DFT results

A P-for-N substitution in B2 Ir2 La1 N1 in #139 (site fraction 1/5) was studied in PBEsol, where its density of states within about 0.4 eV of the Fermi level equals 0.176 states/eV per atom.

La2 Pd4 Sc1 Si3 in #115 was studied in HSE06, where its density of states within about 0.4 eV of the Fermi level equals 0.487 states/eV per atom.

η-TiNi3 in P63/mmc was studied in r2SCAN, where its density of states within about 0.4 eV of the Fermi level equals 0.270 states/eV per atom.

Within r2SCAN, Pb substituting for Sb (next to 2 Y and 4 Zr) in Y2ZrSb3 in I4/mmm (1 in 15) is found to have a density of states within about 0.4 eV of the Fermi level of 0.354 states/eV per atom.

Within LDA, Cu5 Mg1 in #191 is found to have a density of states within about 0.4 eV of the Fermi level of 0.329 states/eV per atom.

Sc substituting for V (site 2 of 2) in WV2IrO8 in Imm2 (1 in 6) was studied in PBEsol, where its density of states within about 0.4 eV of the Fermi level equals 0.361 states/eV per atom, its spin polarisation near the Fermi level equals 59.64 %, its net spin moment of the cell equals 5.508 μB and its largest spin moment on one atom equals 1.075 μB.

As1 Cr6 N2 P1 in #121 was studied in r2SCAN, where its density of states within about 0.4 eV of the Fermi level equals 0.715 states/eV per atom, its spin polarisation near the Fermi level equals -2.94 % and its largest spin moment on one atom equals 2.224 μB.

Within HISS, Mg substituting for Ti in C54 TiSi2 in Fddd (1 in 12) is found to have a density of states within about 0.4 eV of the Fermi level of 0.280 states/eV per atom.

Within r2SCAN, Bi substituting for Sb (next to 4 In) in In4AlAs3Sb2 in R3m (1 in 8) is found to have a density of states within about 0.4 eV of the Fermi level of 0.044 states/eV per atom.

A neutral Cu vacancy in Ca2MgCu2 in P-3m1 (30-atom cell) was studied in r2SCAN-L, where its density of states within about 0.4 eV of the Fermi level equals 0.664 states/eV per atom.

Within r2SCAN, a neutral Ni vacancy defect (8-fold site) in Ga2 Ni4 Sr1 Y2 in #12 (27-atom simulation cell) is found to have a density of states within about 0.4 eV of the Fermi level of 0.657 states/eV per atom.

ordered Ta₀.₂₅Nb₀.₇₅Al₃ in #10 was studied in HSEsol, where its density of states within about 0.4 eV of the Fermi level equals 0.123 states/eV per atom.

Within MS-PBEl, a neutral Ti-on-W antisite (site 2 of 2) in W2TiSi2C5 in R3m (40-atom cell) is found to have a density of states within about 0.4 eV of the Fermi level of 0.356 states/eV per atom.

Within r2SCAN, a Mg-for-Mn substitution in Fe2 Mn3 Si3 in #193 (site fraction 1/12) is found to have a density of states within about 0.4 eV of the Fermi level of 0.520 states/eV per atom, a spin polarisation near the Fermi level of -36.74 %, a net spin moment of the cell of 42.99 μB and a largest spin moment on one atom of 3.276 μB.

Within optB86b-vdW, Ge1 Si5 V1 W2 in #107 is found to have a density of states within about 0.4 eV of the Fermi level of 0.265 states/eV per atom.

A neutral Ga vacancy in WMn2Ga in Fm-3m (32-atom cell) was studied in rVV10, where its density of states within about 0.4 eV of the Fermi level equals 0.762 states/eV per atom, its spin polarisation near the Fermi level equals -62.18 %, its net spin moment of the cell equals 10.65 μB and its largest spin moment on one atom equals 1.305 μB.